Computed values

compound & symmetry & theory & remark & alloy formation enthalpy from the F$\bar{4}$3m parent compounds GaP and GaN [meV atom⁻¹] \\
\hline
Ga$_4$PN$_3$ & #215 & SCAN & doubtful: it includes the strain energy of another functional's geometry & 220.2 \\